Computed values

GGA-PBEsol predicts that monoclinic tungsten diarsenide (#12) has an average DOS within approximately ±0.4 eV of the Fermi level of 0.400 states/eV per atom.
r²SCAN gives rhombohedral Pd₃S₈ (#148) an average DOS within approximately ±0.4 eV of the Fermi level of 0.458 states/eV per atom.
r²SCAN-L gives a Te dopant on an I site (TeI) in rhombohedral Mo₃S₃I (#148) (1 in 4) an average DOS within approximately ±0.4 eV of the Fermi level of 0.624 states/eV per atom.
r²SCAN predicts that trigonal Zr₁₀Ga₆N (#162) has an average DOS within approximately ±0.4 eV of the Fermi level of 0.751 states/eV per atom.
r²SCAN predicts that Ag substituting for Cu in Ni3CuO (Pm-3m) (1 in 8) has an average DOS within approximately ±0.4 eV of the Fermi level of 1.028 states/eV per atom.
DFT-LDA gives Cu2Au3Sn (P1) (remark: doubtful: the cells may differ in a second way, such as a distortion that only some of them made, so their differences needn't come from the stated change) an average DOS within approximately ±0.4 eV of the Fermi level of 0.315 states/eV per atom.
TM gives an Al dopant on a Ni site (AlNi) in tetragonal LaNiSb₂ (#129) (25% Al) an average DOS within approximately ±0.4 eV of the Fermi level of 0.547 states/eV per atom.
r²SCAN+SOC predicts that tetragonal ScAuIn₅ (#123) has an average DOS within approximately ±0.4 eV of the Fermi level of 0.416 states/eV per atom.